Simulation summary

Task: estimate the r2SCAN meta-GGA result for an O atom (neighbours Ga at 1.84 Å (which has 3 O), In at 2.06 Å (5 O), In at 2.11 Å (6 O); 2.64 Å from the defect) at an O vacancy (charge +1; the missing O was bonded to 1 In, 2 Ga and 1 Zn; nearest metals Ga at 1.8 Å, Zn at 2.1 Å, In at 2.3 Å, Ga at 2.3 Å and Ga at 3.4 Å) in a-InGaZnO4 (remark: a learned potential made the glass; it may ionize in a larger cell; this form is never the stable one in HSE06).
Answer: net s spin on the atom (in its PAW sphere) 0.005 electrons and net p spin on the atom (in its PAW sphere) 0.042 electrons

Task: estimate the HSE06 hybrid DFT result for an O vacancy with added F near the interface of amorphous HfO2 on amorphous InGaZn4O7 (1.0 Å into the amorphous HfO2 from interface 1) (remark: one site in one model; the defect moves or rebonds away from this site; a lower structure may be missing; not checked against measurements).
Answer: passivation reaction energy (negative if exothermic) exchanging atoms with F2 molecules (Fermi level at mid-gap of amorphous InGaZn4O7) -2.17 eV and passivation reaction energy (negative if exothermic) from HF, releasing 1/2 H2 (Fermi level at mid-gap of amorphous InGaZn4O7) 0.73 eV